Computed values

- ordered ZrTe₀.₇₅S₀.₂₅ [Pm]: hybrid DFT (HSE06) (remark: doubtful: the cell and its end members may not have kept one structure) E_mix (ref. ZrTe and ZrS, both Pnma) 76.82 meV/atom